Relaxed structures from a DFT study of the Al vacancy at the Al core of the 90° Shockley partial in AlAs (F-43m)

They can include metastable forms and reference structures, such as a clean host or a free molecule. Learned potentials proposed many of the starting structures, and made any amorphous part.

The defect in the dipole's cell (Al287As288, charge -1), relaxed in r2SCAN:
575
Lattice="19.6482 -19.728 0.0167 22.0094 19.728 -0.0284 0 0 16.0645" pbc="T T T"
As 20.506 -16.85 0.045
Al 22.808 -16.026 0.05
As 15.697 -13.562 0.031
As 22.672 -13.565 0.031
Al 18.021 -12.735 0.027
Al 24.967 -12.723 0.038
As 10.989 -10.284 0.029
As 17.98 -10.267 0.017
As 24.917 -10.268 0.016
Al 27.223 -9.454 0.008
Al 13.316 -9.425 0.026
Al 20.304 -9.449 0.013
As 20.329 -6.984 0.002
As 13.34 -6.938 0.024
Al 29.543 -6.2 0.006
Al 8.659 -6.096 0.017
Al 15.688 -6.134 0.012
As 36.294 -3.777 -0.005
As 15.779 -3.667 0.017
As 8.632 -3.613 0.006
Al 3.86 -2.871 0.028
Al 18.143 -2.867 0.001
As 18.413 -0.412 0.026
As 38.315 -0.427 -0.006
Al 20.773 0.426 -0.002
As 35.504 2.828 0.028
As 7.726 2.897 -0.004
As 21.137 2.874 -0.008
Al 37.828 3.7 0.015
As 30.65 6.103 0.021
As 16.69 6.152 -0.013
As 23.616 6.171 -0.006
Al 32.994 6.949 0.007
Al 18.999 6.981 -0.012
Al 25.957 6.984 -0.001
As 19.046 9.442 -0.002
As 26.006 9.455 0
Al 14.466 10.247 0.01
Al 21.355 10.273 -0.005
Al 28.339 10.283 0.008
As 14.439 12.686 0.043
As 21.331 12.736 0
As 28.339 12.764 -0.003
Al 16.731 13.508 -0.007
Al 23.643 13.561 -0.002
As 23.554 16.024 -0.002
Al 18.907 16.836 -0.004
As 3.562 -0.416 0.106
Al 1.21 0.424 0.062
Al 8.385 0.503 0.057
Al 30.644 3.615 0.052
Al 9.983 3.781 0.054
Al 31.937 -3.012 0.168
As 32.504 -0.608 0.659
As 34.77 -0.605 1.793
As 28.799 -0.469 1.876
As 14.716 -0.339 1.945
Al 24.322 0.423 1.922
As 17.022 -16.845 2.041
Al 19.335 -16.019 2.043
As 19.198 -13.559 2.032
As 26.125 -13.574 2.03
Al 14.482 -12.775 2.036
Al 21.509 -12.74 2.03
As 14.474 -10.286 2.03
As 21.46 -10.279 2.017
As 28.352 -10.286 2.013
Al 16.808 -9.451 2.025
Al 23.769 -9.452 2.017
Al 30.657 -9.501 2.002
Al 9.825 -9.427 2.037
As 30.642 -7.075 2.001
As 16.84 -6.975 2.021
As 23.785 -6.994 2.002
As 9.834 -6.933 2.03
Al 19.179 -6.161 2.01
Al 26.096 -6.178 1.998
Al 12.155 -6.036 2.01
As 5.084 -3.673 2.035
As 19.292 -3.697 2.005
As 26.182 -3.718 1.979
As 12.16 -3.529 1.985
Al 35.156 -3.034 2.019
Al 21.636 -2.866 1.989
Al 28.497 -2.927 1.987
Al 7.423 -2.825 2.037
Al 14.56 -2.805 1.993
As 21.949 -0.412 1.967
Al 17.177 0.437 1.977
Al 39.374 0.429 2.015
As 10.971 2.705 1.978
As 4.335 2.865 2.034
As 17.644 2.867 1.988
As 24.662 2.871 1.976
Al 34.207 3.565 2.023
Al 6.625 3.694 2.023
Al 19.983 3.697 1.989
Al 27.049 3.66 1.986
Al 13.085 3.8 1.983
As 27.129 6.134 1.998
As 34.154 6.068 2.011
As 13.282 6.234 1.992
As 20.135 6.159 1.999
Al 29.481 6.943 2.034
Al 8.762 6.999 2
Al 15.582 6.997 1.999
Al 22.459 6.99 2
As 15.609 9.441 2.015
As 29.509 9.433 2.017
As 22.512 9.456 2.006
Al 17.904 10.269 2.009
Al 24.837 10.28 2.008
As 17.871 12.722 2.017
As 24.826 12.75 2.008
Al 20.165 13.555 2.008
Al 27.152 13.583 2.008
As 20.062 16.014 2.009
Al 22.355 16.849 2.003
As 22.065 19.308 2.016
Al 32.939 -6.299 2.094
As 7.26 -0.357 2.086
Al 4.8 0.429 2.059
As 31.762 2.78 2.105
As 32.899 -3.874 2.204
Al 31.058 0.4 2.342
Al 27.698 0.384 3.88
Al 13.588 0.549 3.946
Al 10.02 3.757 3.921
As 20.504 -16.856 4.046
Al 22.806 -16.033 4.043
As 15.69 -13.576 4.037
As 22.662 -13.576 4.035
Al 24.961 -12.755 4.026
Al 18.015 -12.748 4.035
As 10.989 -10.295 4.04
As 17.981 -10.281 4.026
As 24.898 -10.302 4.021
Al 20.303 -9.46 4.022
Al 27.196 -9.487 4.014
Al 13.31 -9.417 4.029
As 20.332 -6.996 4.01
As 27.181 -7.05 4.008
As 13.324 -6.92 4.016
Al 29.497 -6.32 4.008
Al 22.65 -6.165 4.006
Al 8.664 -6.093 4.047
Al 15.674 -6.114 4.018
As 29.487 -3.907 3.98
As 22.761 -3.706 3.991
As 15.743 -3.634 4.008
Al 3.84 -2.88 4.034
Al 18.126 -2.855 3.999
Al 25.085 -2.878 3.985
As 3.568 -0.421 4.014
As 18.378 -0.398 3.965
As 25.365 -0.424 3.958
As 38.154 -0.418 3.957
Al 1.206 0.419 4.027
Al 20.783 0.421 3.967
Al 35.755 0.403 3.966
As 28.203 2.82 4.009
As 14.22 2.943 3.986
As 21.143 2.868 3.981
As 35.472 2.852 4.017
Al 16.548 3.708 4.001
Al 23.498 3.692 3.986
Al 37.815 3.685 4.008
As 9.897 6.205 4.02
As 16.695 6.165 4.012
As 23.622 6.158 3.999
Al 32.992 6.937 4.025
Al 19.003 6.988 4.01
Al 25.964 6.97 4.008
Al 12.167 7.051 3.996
As 19.045 9.448 4.019
As 26.009 9.445 4.012
As 12.155 9.478 4.007
Al 14.469 10.235 4.032
Al 21.352 10.277 4.015
Al 28.342 10.278 4.024
As 21.324 12.739 4.018
As 28.343 12.763 4.018
Al 16.719 13.53 4.033
Al 23.635 13.561 4.013
As 23.537 16.022 4.011
Al 18.886 16.856 4.007
As 36.276 -3.745 4.067
As 8.657 -3.599 4.055
Al 11.024 -2.715 4.065
Al 8.426 0.522 4.085
As 7.753 2.9 4.058
Al 30.626 3.614 4.113
As 30.642 6.1 4.061
As 14.446 12.664 4.072
Al 31.71 -3.021 4.189
As 11.085 -0.229 4.223
As 31.202 -0.608 4.588
As 28.883 -0.625 5.757
As 16.989 -16.855 6.048
Al 19.309 -16.036 6.046
As 19.183 -13.573 6.044
As 26.101 -13.561 6.04
Al 21.495 -12.754 6.039
Al 14.521 -12.741 6.048
As 14.494 -10.265 6.029
As 21.447 -10.292 6.032
As 28.342 -10.272 6.025
Al 23.754 -9.466 6.022
Al 30.649 -9.482 6.034
Al 16.822 -9.442 6.03
As 30.629 -7.056 6.039
As 16.852 -6.971 6.011
As 23.763 -7.01 6.016
Al 19.188 -6.158 6.013
Al 26.072 -6.206 6.014
Al 12.17 -6.095 6.045
As 26.135 -3.755 6
As 5.032 -3.706 6.047
As 19.301 -3.695 5.991
Al 28.458 -3.04 5.99
Al 7.349 -2.855 6.042
Al 21.643 -2.866 5.997
Al 14.592 -2.794 6.035
As 34.832 -0.451 6.023
As 7.058 -0.392 5.98
As 21.937 -0.413 5.968
As 14.809 -0.319 5.968
Al 4.689 0.419 6.008
Al 17.252 0.441 5.982
Al 24.294 0.42 5.985
Al 39.309 0.413 5.999
As 4.297 2.864 6.036
As 17.695 2.876 5.992
As 24.647 2.869 5.997
Al 6.575 3.714 6.041
Al 20.024 3.698 5.994
Al 27.027 3.661 6.009
Al 13.267 3.849 6.035
As 27.122 6.134 6.02
As 34.206 6.149 6.033
As 20.153 6.161 6.01
As 13.297 6.273 6.013
Al 8.735 7.016 6.003
Al 15.605 7.026 6.028
Al 22.473 6.985 6.01
As 22.514 9.45 6.018
As 29.504 9.427 6.037
As 15.614 9.465 6.046
Al 17.91 10.287 6.029
Al 24.836 10.266 6.02
As 17.871 12.738 6.043
As 24.81 12.733 6.02
Al 20.162 13.577 6.024
Al 27.131 13.556 6.023
As 20.052 16.037 6.022
Al 22.348 16.862 6.016
As 22.051 19.32 5.994
Al 9.826 -9.451 6.054
As 9.833 -6.96 6.053
Al 32.928 -6.259 6.084
As 32.874 -3.834 6.148
As 12.198 -3.597 6.06
Al 35.096 -2.908 6.065
As 31.955 2.84 6.103
As 11.013 2.972 6.077
Al 34.288 3.679 6.061
Al 29.474 6.943 6.061
Al 32.55 0.431 6.323
Al 11.353 0.58 6.53
As 18.473 -0.414 7.945
As 25.507 -0.417 7.94
Al 27.979 0.352 7.901
As 22.65 -13.577 8.047
Al 24.937 -12.729 8.033
As 17.98 -10.275 8.043
As 24.89 -10.281 8.032
Al 13.323 -9.46 8.045
Al 20.302 -9.454 8.04
Al 27.19 -9.468 8.027
As 13.361 -6.982 8.021
As 20.327 -6.988 8.027
As 27.18 -7.031 8.027
Al 29.485 -6.258 8.044
Al 22.648 -6.16 8.025
Al 15.699 -6.147 8.021
As 29.509 -3.841 8.033
As 15.81 -3.677 7.992
As 22.762 -3.695 8.01
Al 10.839 -2.912 8.038
Al 18.173 -2.865 8.002
Al 25.089 -2.856 8.007
As 38.242 -0.411 8.038
Al 1.206 0.413 8.031
Al 20.82 0.421 7.971
As 28.243 2.815 7.989
As 21.16 2.871 8.002
As 14.407 3.059 8.026
Al 23.505 3.698 8.007
Al 37.808 3.684 8.043
Al 9.902 3.826 8.048
Al 16.694 3.784 8.022
As 16.751 6.223 8.031
As 23.621 6.159 8.02
As 9.859 6.255 8.027
Al 12.163 7.04 8.027
Al 19.049 7.024 8.024
Al 25.96 6.961 8.028
As 25.993 9.428 8.032
As 12.157 9.468 8.024
As 19.067 9.475 8.032
Al 28.322 10.24 8.047
Al 21.37 10.295 8.027
As 28.291 12.708 8.039
As 21.333 12.754 8.028
Al 16.704 13.567 8.045
Al 23.642 13.57 8.029
As 23.539 16.032 8.024
Al 18.874 16.863 8.033
As 20.477 -16.863 8.053
Al 22.771 -16.037 8.052
As 15.695 -13.573 8.059
Al 18.017 -12.745 8.056
As 10.99 -10.302 8.066
Al 8.601 -6.187 8.061
As 8.507 -3.733 8.069
As 36.248 -3.714 8.077
Al 3.841 -2.87 8.06
Al 31.767 -2.947 8.146
As 31.458 -0.582 8.143
As 3.585 -0.408 8.052
Al 35.851 0.35 8.136
Al 7.853 0.438 8.133
Al 13.88 0.681 8.066
As 35.488 2.825 8.058
As 7.658 2.898 8.072
Al 30.655 3.57 8.097
As 30.655 6.071 8.06
Al 32.994 6.93 8.051
Al 14.458 10.274 8.052
As 14.422 12.714 8.086
As 10.047 -0.574 8.162
Al 11.558 0.627 9.56
As 12.268 -3.653 9.943
As 15.127 -0.381 9.94
Al 24.315 0.413 9.945
As 26.073 -13.52 10.045
As 21.452 -10.283 10.05
As 28.338 -10.245 10.039
Al 23.758 -9.457 10.045
Al 30.655 -9.48 10.044
As 30.645 -7.058 10.037
As 16.846 -6.979 10.04
As 23.768 -6.998 10.037
Al 19.183 -6.159 10.037
Al 26.077 -6.182 10.034
Al 12.192 -6.131 10.012
As 19.298 -3.692 10.024
As 26.151 -3.727 10.024
Al 21.642 -2.862 10.017
Al 28.461 -2.926 10.024
Al 14.669 -2.818 9.99
As 28.765 -0.478 10.033
As 21.938 -0.407 9.99
Al 17.443 0.429 9.982
Al 39.403 0.42 10.027
As 17.751 2.879 10.025
As 24.665 2.864 10.011
As 11.004 2.973 10.025
Al 27.056 3.642 10.013
Al 20.057 3.711 10.023
Al 6.487 3.764 10.04
Al 13.267 3.841 10.025
As 27.132 6.121 10.031
As 20.169 6.171 10.03
As 13.304 6.268 10.04
Al 15.611 7.029 10.039
Al 22.483 6.998 10.03
Al 8.708 7.052 10.022
As 22.52 9.461 10.036
Al 17.912 10.292 10.039
Al 24.839 10.278 10.038
As 17.872 12.742 10.042
As 24.814 12.744 10.04
Al 20.166 13.572 10.038
Al 27.134 13.571 10.048
As 20.062 16.026 10.03
Al 22.353 16.857 10.032
As 22.109 19.319 10.026
As 17.015 -16.851 10.071
Al 19.323 -16.027 10.071
As 19.195 -13.564 10.063
Al 14.487 -12.787 10.069
Al 21.503 -12.745 10.06
As 14.482 -10.301 10.058
Al 16.812 -9.456 10.052
Al 9.825 -9.444 10.076
As 9.839 -6.95 10.066
Al 32.919 -6.187 10.11
As 5.041 -3.691 10.078
Al 7.358 -2.817 10.103
Al 35.124 -2.798 10.087
As 34.624 -0.425 10.079
Al 4.645 0.416 10.127
As 31.794 2.732 10.147
As 4.238 2.862 10.057
Al 34.227 3.54 10.078
As 34.161 6.053 10.053
Al 29.488 6.917 10.07
As 29.511 9.412 10.054
As 15.615 9.469 10.05
As 32.875 -3.747 10.175
As 6.992 -0.366 10.256
Al 31.164 0.316 10.321
As 11.899 -0.442 11.732
Al 35.947 0.378 11.911
As 13.345 -6.955 12.044
As 20.325 -6.988 12.05
As 27.179 -7.041 12.043
Al 29.497 -6.313 12.04
Al 22.645 -6.164 12.047
Al 15.689 -6.131 12.046
As 29.486 -3.905 12.012
As 15.786 -3.654 12.032
As 22.744 -3.702 12.037
Al 18.159 -2.855 12.033
Al 25.068 -2.882 12.031
Al 11.205 -2.804 11.986
As 25.304 -0.423 12.019
As 38.313 -0.409 12.047
Al 14.133 0.426 12.015
Al 20.823 0.424 12.025
Al 27.622 0.398 11.95
As 14.33 2.893 12.007
As 21.166 2.874 12.038
As 7.583 2.998 12.049
Al 16.621 3.717 12.025
Al 23.51 3.701 12.023
Al 9.853 3.831 12.033
As 16.722 6.172 12.04
As 23.633 6.168 12.036
As 9.863 6.266 12.009
Al 19.025 6.994 12.035
Al 25.971 6.983 12.034
Al 12.159 7.057 12.039
As 19.055 9.45 12.041
As 12.156 9.486 12.043
As 26.02 9.461 12.042
Al 21.359 10.28 12.043
As 21.327 12.739 12.045
As 28.368 12.79 12.046
Al 23.635 13.561 12.047
As 23.529 16.021 12.045
Al 18.909 16.862 12.043
As 20.479 -16.856 12.09
Al 22.775 -16.029 12.096
As 15.705 -13.563 12.077
As 22.65 -13.571 12.076
Al 18.026 -12.738 12.072
Al 24.941 -12.735 12.073
As 10.992 -10.305 12.078
As 17.983 -10.271 12.063
As 24.89 -10.286 12.057
Al 20.305 -9.453 12.059
Al 27.19 -9.475 12.053
Al 13.32 -9.442 12.062
Al 8.691 -6.036 12.07
As 36.292 -3.727 12.054
As 8.73 -3.512 12.071
Al 3.825 -2.875 12.083
As 3.535 -0.417 12.136
As 18.456 -0.402 12.055
Al 1.196 0.419 12.087
As 28.191 2.82 12.056
As 35.516 2.839 12.069
Al 30.636 3.566 12.138
Al 37.829 3.698 12.05
As 30.648 6.066 12.101
Al 32.994 6.926 12.057
Al 14.464 10.268 12.056
Al 28.355 10.297 12.051
As 14.441 12.705 12.072
Al 16.723 13.555 12.052
Al 31.71 -3.019 12.217
Al 8.13 0.608 12.293
As 31.217 -0.611 12.741
Al 10.474 0.621 13.374
As 28.894 -0.609 13.783
As 26.153 -3.751 14.041
Al 28.474 -3.022 14.009
Al 21.63 -2.864 14.047
As 34.919 -0.45 13.966
Al 24.247 0.438 14.034
As 24.638 2.883 14.044
As 10.954 2.981 13.993
Al 20.017 3.7 14.044
Al 27.012 3.694 14.031
Al 13.221 3.777 13.992
As 13.288 6.219 14.026
As 20.151 6.162 14.047
Al 8.738 7.024 14.046
Al 15.586 7.005 14.043
Al 22.472 6.99 14.044
Al 17.908 10.265 14.05
As 17.879 12.713 14.048
As 17.01 -16.846 14.097
Al 19.324 -16.022 14.101
As 19.194 -13.56 14.087
As 26.093 -13.523 14.09
Al 14.523 -12.733 14.083
Al 21.506 -12.743 14.087
As 14.491 -10.256 14.079
As 21.454 -10.282 14.072
As 28.35 -10.262 14.059
Al 23.763 -9.46 14.07
Al 30.655 -9.47 14.069
Al 9.828 -9.43 14.08
Al 16.821 -9.435 14.07
As 16.844 -6.963 14.061
As 23.773 -7.004 14.057
As 30.648 -7.039 14.067
As 9.848 -6.933 14.073
Al 32.953 -6.26 14.109
Al 19.181 -6.154 14.058
Al 26.085 -6.202 14.055
Al 12.194 -6.103 14.064
As 5.065 -3.687 14.072
As 19.287 -3.69 14.052
As 12.267 -3.625 14.061
Al 35.157 -2.913 14.058
Al 7.385 -2.799 14.078
Al 14.646 -2.823 14.06
As 21.904 -0.408 14.057
Al 17.311 0.428 14.085
Al 39.414 0.431 14.052
As 4.282 2.87 14.089
As 17.69 2.869 14.051
Al 34.316 3.674 14.079
Al 6.546 3.76 14.093
As 34.209 6.145 14.068
As 27.118 6.161 14.053
Al 29.473 6.957 14.079
As 29.509 9.444 14.065
As 15.608 9.451 14.059
As 22.517 9.454 14.05
Al 24.84 10.276 14.051
As 24.822 12.743 14.052
Al 20.169 13.559 14.056
Al 27.146 13.577 14.05
As 20.071 16.016 14.052
Al 22.36 16.854 14.059
As 22.108 19.317 14.077
As 32.925 -3.827 14.161
As 6.995 -0.376 14.248
As 14.93 -0.369 14.16
Al 4.658 0.421 14.162
As 31.97 2.815 14.169
Al 32.661 0.429 14.426
As 10.909 -0.244 15.701
Al 27.896 0.414 15.89
As 22.765 -3.695 16.049
Al 25.094 -2.862 16.037
Al 10.969 -2.705 15.982
As 25.49 -0.412 15.96
Al 35.991 0.386 15.97
Al 13.493 0.546 16.014
As 14.201 2.924 16.045
As 28.228 2.854 16.012
Al 16.534 3.692 16.041
As 9.884 6.223 16.041
Al 12.168 7.027 16.042
As 12.164 9.457 16.045
As 27.233 -7 16.063
Al 22.652 -6.159 16.062
As 29.608 -3.739 16.055
Al 23.486 3.71 16.051
